At the r2SCAN on r2SCAN+rVV10 geometries level, a C atom (in a molecule with no bond to the surface; bonded to 3 H and C; one of 4 alike) of intact adsorbed Hf(NEtMe)4 on hydroxylated α-Al2O3(0001) (15.3 bridging OH/nm²) (coverage 0.73 per nm²) shows a Bader charge on C in the ground state of 0.03 e, a net Bader charge of the core-ionized carbon atom, core-hole charge included of -1.09 e, a Bader electrons gained by the adsorbate upon core-hole creation (overestimates the charge transfer) of 0.06 and a highest minus lowest initial-state C 1s core-level shift (CLS) among like atoms of 0.07 eV.
At the r2SCAN on r2SCAN+rVV10 geometries level, a C atom (in C4H12NO3Si; bonded to 3 H and O) of the adsorbed product of the step O-SiMe2(NMe2)* + O3 → O-SiMe(NMe2)(OOOMe)* (earlier: SiMe2(NMe2)2 binds at O-H and loses NMe2 as HNMe2) on hydroxylated α-cristobalite SiO2(101) (single silanols, 4.9 OH/nm²) (coverage 0.61 per nm²) (remark: the product may have lower forms) shows a Bader charge on C in the ground state of 0.42 e, a net Bader charge of the core-ionized carbon atom, core-hole charge included of -0.64 e and a Bader electrons gained by the adsorbate upon core-hole creation (overestimates the charge transfer) of 0.05.
At the r2SCAN on r2SCAN+rVV10 geometries level, a C atom (bonded to 3 H and Al; one of 2 alike) of intact adsorbed AlMe2Cl on bare Si0.5Ge0.5(100), with buckled dimers (p(2×2)) (coverage 0.82 per nm²) (remark: one random arrangement of the alloy; at best metastable, as a reacted form is lower) shows a Bader charge on C in the ground state of -0.67 e, a net Bader charge of the core-ionized carbon atom, core-hole charge included of -1.36 e, a Bader electrons gained by the adsorbate upon core-hole creation (overestimates the charge transfer) of 0.20 and a highest minus lowest initial-state C 1s core-level shift (CLS) among like atoms of 0.15 eV.
According to r2SCAN on r2SCAN+rVV10 geometries, a C atom (bonded to 3 H and N; C-N 1.45 Å) of intact adsorbed AlH3(NMe3) on Ir(111) slab with a p(2×2) array of O adatoms in threefold fcc positions (¼ monolayer) (coverage 0.98 per nm²) (remark: at best metastable, as a reacted form is lower) has a Bader charge on C in the ground state of 0.32 e, a net Bader charge of the core-ionized carbon atom, core-hole charge included of -0.79 e and a Bader electrons gained by the adsorbate upon core-hole creation (overestimates the charge transfer) of 0.36.
At the r2SCAN on r2SCAN+rVV10 geometries level, a C atom (in C4H13N2Si; bonded to 3 H and N; one of 4 alike) of the adsorbed product of the step O-H* + SiH(NMe2)3 → O-SiH(NMe2)2* + HNMe2 on (2×1)-reconstructed Ge(100) surface with one Ge–OH and one Ge–H per dimer, all Ge–OH on the same side of the row (coverage 0.78 per nm²) (remark: the product may have lower forms) shows a Bader charge on C in the ground state of 0.38 e, a net Bader charge of the core-ionized carbon atom, core-hole charge included of -0.75 e, a Bader electrons gained by the adsorbate upon core-hole creation (overestimates the charge transfer) of 0.10 and a highest minus lowest initial-state C 1s core-level shift (CLS) among like atoms of 0.34 eV.
According to r2SCAN meta-GGA, a C-on-N substitution adjacent to an Y-on-Al substitution in AlN (charge +3, atom: C with 1 N at 1.38 Å, 2 Al at 1.99 to 2.00 Å and 1 Y at 2.42 Å, part of the defect) has a ground-state Bader charge of C of -0.63 e.
According to r2SCAN on r2SCAN+rVV10 geometries, a C atom (in C12H33HfN4; bonded to 3 H and N; C-N 1.45 Å; one of 3 alike) of reacted Hf(NEtMe)4 (turned into C12H33HfN4 (with H from the slab, on O)) on β-Si3N4(0001) slab terminated by 6.0 OH and 6.0 NH per square nanometer of surface (coverage 0.67 per nm²) (remark: the surface is metastable, as it has a lower form; other products may be lower) has a Bader charge on C in the ground state of 0.34 e, a net Bader charge of the core-ionized carbon atom, core-hole charge included of -0.76 e, a Bader electrons gained by the adsorbate upon core-hole creation (overestimates the charge transfer) of 0.10 and a highest minus lowest initial-state C 1s core-level shift (CLS) among like atoms of 0.51 eV.
At the r2SCAN on r2SCAN+rVV10 geometries level, a C atom (in C2H5; bonded to 3 H and C) of reacted ZnEt2 (split into C2H5Zn (on O) and C2H5 (on Zn)) on hydroxyl-covered wurtzite-type ZnO(0001) bearing 5.6 bridge-bonded OH groups per square nanometer (coverage 0.92 per nm²) (remark: the slab has an unscreened polarization field; other products may be lower) shows a Bader charge on C in the ground state of 0.04 e, a net Bader charge of the core-ionized carbon atom, core-hole charge included of -1.08 e and a Bader electrons gained by the adsorbate upon core-hole creation (overestimates the charge transfer) of 0.21.
According to r2SCAN on r2SCAN+rVV10 geometries, a C atom (bonded to 2 F and C, and to O of the surface) of intact adsorbed hexafluorobutadiene on clean MgO(100) slab (coverage 0.71 per nm²) (remark: at best metastable, as a reacted form is lower; less sure, as electrons probably drifted into a level that the hole pulls down) has a net Bader charge of the core-ionized carbon atom, core-hole charge included of 0.51 e and a Bader electrons gained by the adsorbate upon core-hole creation (overestimates the charge transfer) of 0.74.